Calculated properties

When an antipolar o-ZrO2 (001) film (Pbca, freestanding, 6 cation layers thick) (indexed on a 10.1 × 5.3 × 5.1 Å cell, bare, doped with 1 Sr for Zr and 1 O vacancy per 53 Å² cell, dopants in the middle layers) is calculated with one-shot HSE06 on r2SCAN+rVV10 orbitals and geometries (remark: not checked against measurements; the doped film is only metastable; includes a rearrangement of a face), the solution energy (taking up rock-salt SrO and giving off monoclinic ZrO2) is 0.567 eV per Sr.